Calculated properties

Within r2SCAN ΔSCF on r2SCAN+rVV10 geometries, an N atom (bonded to H and 2 C, and to Si of the surface) of intact adsorbed HNEtMe on pristine NiSi(010) in the Pnma setting with b as the smallest lattice parameter (0.89 nm⁻² coverage) (remark: not checked against measurements; the thin slab distorts; the surface is metastable, as it has a lower form) is found to have a core-level N 1s binding-energy shift (relative to N bonded to H and 2 C in gaseous HNEtMe, after adding the adsorbate-free surface's work function) of 0.99 eV, an initial-state part of the N 1s shift (relative to N bonded to H and 2 C in gaseous HNEtMe, after adding the adsorbate-free surface's work function) of 3.84 eV and a final-state (screening) part of the N 1s shift (relative to N bonded to H and 2 C in gaseous HNEtMe, after adding the adsorbate-free surface's work function) of -2.85 eV.

Within r2SCAN+rVV10, a short-circuited Cr(001)/BaTiO₃(001)/Cr(001) capacitor with a tetragonal P4mm film (17 cation planes thick, ending in TiO2, bcc Cr strained to fit the film, abrupt single-domain model, planes counted from the interface that the polarization points away from) (remark: not checked against measurements) is found to have a layer-averaged cation Bader charge (cation layer 13) of 2.30 e, a layer-averaged cation Bader charge (cation layer 14) of 1.56 e, a layer-averaged cation Bader charge (cation layer 15) of 2.29 e, a layer-averaged cation Bader charge (cation layer 16) of 1.57 e and a layer-averaged cation Bader charge (cation layer 17) of 1.87 e.

the tetragonal (P42/nmc) phase of HfO₂ doped with Sm on 6.25% of cation sites, with 1.56% of the O sites vacant for charge compensation (cell and ions relaxed to zero stress, single Hf₃₀Sm₂O₆₃ SQS cell) was studied in GGA-PBEsol (remark: not checked against measurements; the tetragonal cell is distorted, and is tetragonal only on average), where its smallest pseudocubic lattice constant equals 5.084 Å, its intermediate axis length of the pseudocubic unit cell equals 5.095 Å and its longest pseudocubic lattice parameter equals 5.158 Å.

Within optB88-vdW on rev-vdW-DF2 geometries, an ordered monolayer of the carboxylic acid C13H10O2 (R-COOH → RCOO* + ½ H2, R = biphenyl-4-yl) on (110) face of bare tungsten (4.72 molecules/nm², 2 per cell) (remark: not checked against measurements; noisy by about 0.05 eV) is found to have a work function Φ of the uncoated substrate of 5.06 eV.

Within harmonic transition-state theory on RPBE//rev-vdW-DF2, NbBr₄_ads → NbBr₃_ads + Br_ads on silicon-terminated NbSi₂(101̄2) is found to have a lg(k_fwd/s⁻¹) at 200 °C of 11.3, a lg(k_fwd/s⁻¹) at 300 °C of 11.5 and a lg(k_fwd/s⁻¹) at 400 °C of 11.6.

Within harmonic transition-state theory on rev-vdW-DF2, the decomposition of surface-bound SiI₃OH to surface-bound SiI₃ and OH on silicon-terminated tetragonal WSi₂(112) (remark: this method missed its lab check on barriers; a lower path, on which other bonds change too, may exist; only an estimate, as no saddle converged; further bonds break past the saddle) is found to have a lg(k_fwd/s⁻¹) at 200 °C of 9.1, a lg(k_fwd/s⁻¹) at 300 °C of 9.7, a lg(k_fwd/s⁻¹) at 400 °C of 10.1, a log10 of the backward rate constant in site⁻¹ s⁻¹ at 300 °C and unit coverages of -2.5 and a common logarithm of the reaction probability per molecule striking the surface from the gas at 300 °C of -1.7.

Within r2SCAN-D4/SMD//B3LYP-D4, the aqueous cleavage of the Sn-O bond of Sn(CH3)(OH)2-OSn(OH)2CH3 (a cluster model of a tin-oxo resist) by HF2⁻ (3 further explicit waters, etchant at 1 mol/L, an alternative to the lowest path found, a path on which the metal first binds the new group) (remark: this method missed its lab check; the metal has fewer neighbors than in many solids, so may react far more easily than its film; the metal may hold too few waters; ωB97M-V's barriers on metals are below measured ones; forms with a further bridge, which can be much lower, were left out) is found to have a largest free energy barrier at 25 °C measured from the reactants or any preceding minimum of 32.7 kJ mol⁻¹.

gaseous Hf(NEtMe)2⁻ (doublet, anion of: bis(ethylmethylamido)hafnium) was studied in ωB97X-D3(BJ) (remark: more diffuse functions might bind the anion more), where its charge on the Hf atom from Hirshfeld population analysis (HPA) equals -0.16 e, its Hirshfeld charge on each ethylmethylamido ligand equals -0.42 e, its Hf Hirshfeld spin population equals 0.95 and its Hirshfeld spin population on each ethylmethylamido ligand equals 0.02.